chalcopyrite CdSnAs2, selenium substitutional on cadmium (Se_Cd), 1 out of 8
functional: DFT (r2SCAN)
avg. dopant–NN distance (4 neighbors): 2.796 Å
relative change in volume per atom: 0.160 %

alpha-TeO2, lithium substitutional on tellurium (Li_Te), 12.5% Li doping
functional: DFT (r2SCAN)
avg. dopant–NN distance (4 neighbors): 2.236 Å
relative change in volume per atom: -7.027 %

AgAlTe2 (I-42d, no. 122), bismuth substitutional on silver (Bi_Ag), 1 out of 8
functional: DFT (r2SCAN)
avg. dopant–NN distance (4 neighbors): 2.975 Å
relative change in volume per atom: 2.376 %

NaInSeTe (Cc), Bi substituting for Te, 1 in 8
functional: DFT-PBEsol
avg. dopant–NN distance (4 neighbors): 3.092 Å
relative change in volume per atom: -2.777 %

cristobalite-like GeSe2 (I-42d), Mg substituting for Ge, 25% Mg
functional: DFT-PBEsol
avg. dopant–NN distance (4 neighbors): 2.737 Å
relative change in volume per atom: -0.495 %

wurtzite CdSe, bismuth substitutional on cadmium (Bi_Cd), 1 out of 18
functional: DFT (r2SCAN)
remark: doubtful: the k-mesh, or the interpolation on it, may be too coarse
avg. dopant–NN distance (4 neighbors): 2.873 Å

thortveitite-type Sc2Ge2O7, silver substitutional on germanium (Ag_Ge), 1 out of 6
functional: DFT (r2SCAN)
avg. dopant–NN distance (4 neighbors): 1.996 Å
relative change in volume per atom: 1.705 %

Y3Rh2AuIn3 (P-62m, no. 189), cadmium substitutional on indium (Cd_In), 16.7% Cd doping
functional: DFT (r2SCAN)
remark: doubtful: differences from other cells or methods may come from unequal k-meshes, smearings or other settings
avg. dopant–NN distance (4 neighbors): 2.851 Å

Sn2CN2O (Pccn, no. 56), bromine substitutional on oxygen (Br_O), 1 out of 8
functional: DFT (r2SCAN)
avg. dopant–NN distance (4 neighbors): 2.960 Å
relative change in volume per atom: 7.213 %

Cd3STe2 (P1, no. 1), arsenic substitutional on tellurium (As_Te) (site 1 of 4), 1 out of 8
functional: DFT (r2SCAN)
avg. dopant–NN distance (4 neighbors): 2.607 Å
relative change in volume per atom: -2.137 %

AlVO4 (F-43m, no. 216), ruthenium substitutional on vanadium (Ru_V), 1 out of 4
functional: DFT (r2SCAN)
avg. dopant–NN distance (4 neighbors): 1.817 Å
relative change in volume per atom: -8.569 %

MgB4 (Pnma, no. 62), nitrogen substitutional on boron (N_B) (4-fold site), 1 out of 32
functional: DFT (r2SCAN)
remark: doubtful: the result may have an error that comes from the set-up or the analysis
avg. dopant–NN distance (4 neighbors): 1.746 Å